Cs2MgCl4 (I4/mmm) was studied in r²SCAN, where its static permittivity equals 6.5. FSSr (C2/m, no. 12) was studied in PBEsol, where its static permittivity equals 9.7. zincblende AlAs (-1% biaxial strain in the (111) plane) was studied in PBEsol+D4, where its static permittivity equals 11.3. In experiments on unstrained AlAs (zincblende, F-43m), the static permittivity is 10.1 (298 K). Al2CaSSe3 (Ccc2, no. 37) was studied in PBEsol, where its static permittivity equals 12.5. Within r²SCAN, Zn2Ge2P3Sb (C2) (remark: doubtful) is found to have a static permittivity of 14.1. ordered InAl0.5Ga0.5BN3 (P1, no. 1) (at 1.5 GPa) was studied in PBEsol, where its static permittivity equals 11.9. Within r²SCAN, ordered CdS0.2Te0.8 (I-4, no. 82) (remark: doubtful) is found to have a static permittivity of 10.7. Within r2SCAN+D3(BJ), NP5Rb2 (Fmmm, no. 69) (remark: doubtful) is found to have a static permittivity of 7.5. Within PBEsol, MgO5Zr2 (Cmcm, no. 63) is found to have a static permittivity of 13.6. Within r²SCAN, La4N2S3 (C2/c, no. 15) (-1.5% uniaxial strain along [010]) is found to have a static permittivity of 21.2. Within r²SCAN, O6Ra2SbY (Immm, no. 71) (on the lattice of Ra2YBiO6) is found to have a static permittivity of 23.5. ordered Mg0.5Hg0.5S (C2/m, no. 12) was studied in PBEsol, where its static permittivity equals 8.6.